Computed values

Crystal	System	Functional	Remark	Site-averaged ¹⁷O quadrupolar coupling magnitude abs(C_Q) over 3 sites bonded to 1 In, 1 Ga and 1 Zn [MHz]	Site-averaged ¹⁷O quadrupolar coupling magnitude abs(C_Q) over 7 sites bonded to 1 In, 1 Ga and 2 Zn [MHz]
amorphous In-Ga-Zn oxide (In:Ga:Zn = 1:1:2)	O atom (of those within 4 Å) whose 1s level changes most at an O vacancy (charge 0)	LAK on r2SCAN geometries	such values missed their lab check; a learned potential made the glass; some sites may ionize in a larger cell; some sites aren't minima in HSE06; some sites include a lasting rearrangement of the glass	4.69	2.71